We ran HSE06 on Cd3HgSe4 in R3m (remark: without LO-TO splitting) and found that its highest phonon wavenumber at q = 0 (without LO–TO splitting) is 194 cm-1.
We ran rVV10 on MgY<sub>2</sub>Se<sub>4</sub> in R-3m, No. 166 (remark: without LO-TO splitting) and found that its highest phonon wavenumber at q = 0 (without LO–TO splitting) is 261 cm-1.
When Hf<sub>3</sub>CuAl<sub>3</sub>Si<sub>2</sub> in P-62m, No. 189 is calculated with MACE-MPA-0 (machine-learned potential) (remark: without LO-TO splitting), the highest phonon wavenumber at q = 0 (without LO–TO splitting) is 363 cm-1.
We ran PBEsol on Au<sub>3</sub>InSnBi in R3, No. 146 (under +1.8% shear between [11-20] and [1-100]) (remark: without LO-TO splitting) and found that its highest phonon wavenumber at q = 0 (without LO–TO splitting) is 153 cm-1.